| Crystal | Space group | Case | Functional | Result |
|---|---|---|---|---|
| VHfS₄ | No. 187 | in the WHfS₄ lattice | r²SCAN+D3(BJ) | lowest optical phonon at the zone centre (negative if imaginary) 22.79 cm⁻¹ |
| ordered Hg₀.₂₅Zn₀.₇₅S₀.₇₅Te₀.₂₅ | No. 160 | uniaxial strain ε = -1.6% along [11̄00] | PET-MAD-S 1.6+D3(BJ) (machine-learned potential) | lowest optical phonon at the zone centre (negative if imaginary) 13.98 cm⁻¹ |
| T′-phase lanthanum cuprate | - | (100) in-plane biaxial strain of -0.75% | HISS | lowest optical phonon at the zone centre (negative if imaginary) 131.7 cm⁻¹ |
| AcHgO₆I | No. 149 | (101̄0) plane strained biaxially by +3%, remaining dimensions unchanged | PBEsol | lowest optical phonon at the zone centre (negative if imaginary) 39.54 cm⁻¹ |
| YWO4 | Cmmm | -3% biaxial strain in the (001) plane | PBEsol | lowest optical phonon at the zone centre (negative if imaginary) -74.06 cm⁻¹ |
| Sr₃Ca₂Bi₂O₂ | No. 115 | - | MACE-MPA-0 (machine-learned potential) | lowest optical phonon at the zone centre (negative if imaginary) 47.95 cm⁻¹ |
| silicon carbide | No. 156 | (112̄0) in-plane biaxial strain of +1.5% | PET-OMAD-S (machine-learned potential) | lowest optical phonon at the zone centre (negative if imaginary) 159.8 cm⁻¹ |
| YB | R-3m | - | HSE06 | lowest optical phonon at the zone centre (negative if imaginary) 135.4 cm⁻¹ |
| CrMo4 | R-3m | - | PET-OMat-S (machine-learned potential) | lowest optical phonon at the zone centre (negative if imaginary) 196.6 cm⁻¹ |
| Pt₃Cu₂ | No. 166 | at p = 16 GPa | r2SCAN | lowest optical phonon at the zone centre (negative if imaginary) 52.28 cm⁻¹ |
| HfPt₂Ni | No. 123 | - | PBEsol | lowest optical phonon at the zone centre (negative if imaginary) 105.6 cm⁻¹; resistivity from phonons at 300 K (in the basal plane) 10.54 μΩ cm; resistivity from phonons at 300 K (along c) 8.993 μΩ cm; electron-phonon coupling constant λ 0.047; electrons' mean free path at 300 K 84.72 nm |
| ScPdSi | No. 189 | - | PBEsol | lowest optical phonon at the zone centre (negative if imaginary) 89.69 cm⁻¹; resistivity from phonons at 300 K (in the basal plane) 50.00 μΩ cm; resistivity from phonons at 300 K (along c) 21.57 μΩ cm; electron-phonon coupling constant λ 0.417; electrons' mean free path at 300 K 4.665 nm |
| tungstenite (tungsten disulphide) | No. 194 | sheared by +1.12% between the [112̄0] and [0001] axes | HSE06+D3 | lowest optical phonon at the zone centre (negative if imaginary) 20.98 cm⁻¹ |
| CaGaAlTe₄ | No. 125 | - | PET-OMat-S+D3(BJ) (machine-learned potential) | lowest optical phonon at the zone centre (negative if imaginary) 50.60 cm⁻¹ |
| CaF2-type platinum dialuminide | - | uniaxial strain ε = -2.4% along [001] | PET-OMAD-S (machine-learned potential) | lowest optical phonon at the zone centre (negative if imaginary) 240.8 cm⁻¹ |
| Ag₂ZnGeTe₄ | No. 82 | - | BEEF-vdW | lowest optical phonon at the zone centre (negative if imaginary) 23.86 cm⁻¹ |